First-principles data

monoclinic Ni2MgO4 (space group C2/m, no. 12), Vac_Ni× (site 2 of 3), 28-atom cell, from the pure elements by r2SCAN (remark: doubtful: the cell isn't fully relaxed) => E_f 3.95 eV
orthorhombic Ti2ZrGeO8 (space group C222, no. 21), Ti_Zr×, 72-atom cell, from the pure elements by PBEsol (remark: doubtful: two programs disagree under PBEsol) => E_f 0.75 eV
SrBi2Al2O7 (space group R32), neutral O vacancy (2-fold site), 48-atom cell, from the pure elements by r²SCAN+D3(BJ) => E_f 6.14 eV
cubic Ag3NaS2 (space group Fd-3m, no. 227), Ag_Na×, 24-atom cell, from the pure elements by HSE06 (remark: doubtful: it includes the strain energy of another functional's geometry) => E_f 2.06 eV
monoclinic GaInSSe (space group C2/m, no. 12), Vac_Ga×, 24-atom cell, from the pure elements by rVV10 => E_f 2.82 eV
rhombohedral RhSrBaGe (space group R3m, no. 160), N_i×, 28-atom cell, from the pure elements by LDA (remark: doubtful: it includes the strain energy of another functional's geometry) => E_f 0.44 eV
Cs2LiCoC6N6 (space group Fm-3m), neutral C interstitial, 32-atom cell, from the pure elements by LDA (remark: doubtful: it includes the strain energy of another functional's geometry) => E_f 7.62 eV
tetragonal In2Zr9Sc (space group P4/mmm, no. 123), Sc_In×, 24-atom cell, from the pure elements by rSCAN (remark: doubtful: it includes the strain energy of another functional's geometry) => E_f 1.51 eV
rhombohedral VAg3S3Se (space group R3m, no. 160), Va_Ag×, 32-atom cell, from the pure elements by SevenNet-0 (machine-learned potential) => E_f 0.31 eV
trigonal TiNa2F6 (space group P-31m, no. 162), Vac_Na×, 27-atom cell, from the pure elements by r²SCAN+D3(BJ) => E_f 7.28 eV
cubic SnHgSrBa (space group F-43m, no. 216), Hg_Ba×, 32-atom cell, from the pure elements by r2SCAN => E_f 1.99 eV
trigonal PtSnSSe3 (space group P3m1, no. 156), Vac_Sn×, 24-atom cell, from the pure elements by optB88-vdW (remark: doubtful: it includes the strain energy of another functional's geometry) => E_f 3.28 eV